DFT results

Task: estimate the r2SCAN meta-GGA result for beta-lead(II) orthovanadate.
Answer: Pugh's ratio B/G 2.15, longitudinal wave speed c<sub>L</sub> 3.38 km s⁻¹, speed of sound (transverse waves) 1.81 km s⁻¹, Debye sound velocity v<sub>D</sub> 2.02 km s⁻¹, θ<sub>Debye</sub> 241 K and minimum lattice thermal conductivity κ<sub>min</sub> 0.63 W m-1 K-1

Q: What does HSE06 hybrid DFT give for Ac<sub>3</sub>O<sub>10</sub>Tc<sub>2</sub> [C2/m]?
A: The theoretical minimum vertical gap between the valence and conduction bands is 1.06 eV.

Q: What does r2SCAN meta-GGA give for SrPd3As [P4/nmm]?
A: The reflectivity for light of wavelength 450 nm is 44 %, the reflectivity for light of wavelength 550 nm is 50 %, the reflectivity for light of wavelength 633 nm is 49 % and the reflectivity for light of wavelength 650 nm is 48 %.

Q: What does r2SCAN+rVV10 give for Ba<sub>2</sub>BiHgP [P2<sub>1</sub>/m]?
A: The theoretical E<sub>g</sub> is 0.3 eV.